Simulation summary

rock-salt ScBi, r2SCAN-relaxed structure; PBEsol + Boltzmann transport with a constant mean free path (remark: the same calculation in r2SCAN missed its lab check; without dispersion, so weakly bound layers or chains may lie too far apart; the mean Hall coefficient's sign depends on the scattering that is assumed); ordinary R$_H$ at 295 K (low-field limit, negative if electron-like): -4.96 ×10⁻¹⁰ m³/C
LiIr in P$\bar{6}$m2, hexagonal, r2SCAN-relaxed structure; r2SCAN + SOC + Boltzmann transport with a constant relaxation time (remark: the same calculation in r2SCAN missed its lab check on Hall coefficients for a constant mean free path; so anisotropic that a polycrystal's value can lie far from the mean; numerically unsure, as it hardly conducts in one direction); ordinary R$_H$ (B ∥ a, B → 0, 295 K): 2.85 ×10⁻¹⁰ m³/C; weak-field ordinary Hall constant at 295 K for a c-axis field (positive if hole-like): 3.75 ×10⁻¹⁰ m³/C; orientation-averaged normal Hall coefficient at 295 K (low field, negative for n-type conduction): 3.15 ×10⁻¹⁰ m³/C